orthorhombic KMn₂AsS [Cmcm], transition: Néel | r2SCAN linear response, Monte Carlo | antiferromagnetic ordering temperature T_N from linear-response exchange parameters: 505 K